Calculated properties

tetragonal Hg2GeTe4 (No. 82), [001]–[100] shear strain: +1.12% / GGA-PBEsol / lowest q = 0 optical phonon frequency ν_opt (minus sign if imaginary): 33.86 1/cm